{"compound": "ScSbSe2Te", "system": "2D form", "method": "r²SCAN", "remark": "doubtful", "ionization potential (IP) [eV]": 4.97}